As in place of one Al atom 4.9 Å below the Al/Sc-terminated Al3Sc(111) surface
functional: r²SCAN+rVV10 on rescaled rev-vdW-DF2 geometries
remark: the same calculation in rev-vdW-DF2 missed its lab check on pure metals
ΔE_sub (As from AsH3(g) − 3/2 H2(g), Al to Al(s)): -0.66 eV

dissociative electron ionisation of an isolated RhS molecule (products: Rh, S⁺, 2 e⁻)
functional: PBE0-D3(BJ)//ωB97X-D3(BJ)
remark: not checked against measurements; a ground state's spin is unsure; an atom's spin-orbit lowering may be too small
thermodynamic threshold energy at 0 K: 13.95 eV